Computed values

1. bare W(110) as against amorphous SiO2 with 4.1 × 10¹⁴ OH/cm², initial uptake of (cyclopentadienyl)tris(dimethylamido)hafnium after the inhibitor benzenethiol (100 Pa; a layer with a one-molecule gap in each cell wherever it stays), precursor at 10 Pa: transition-state theory on optB88-vdW//r²SCAN+rVV10 (no better than guessing on published processes) (remark: r2SCAN+rVV10 missed its lab check on sticking probabilities; first steps on ideal surfaces, not a film's selectivity; one patch of a glass that a learned potential made; the slab has a lower form; this approach missed its lab check on selectivity; uptake on W(110) may be too high) log10 of the uptake rate on W(110) over that on SiO2 (150 °C) -0.2, log10 of the uptake rate on W(110) over that on SiO2 (250 °C) -1.9, log10 of the uptake rate on W(110) over that on SiO2 (350 °C) -3.3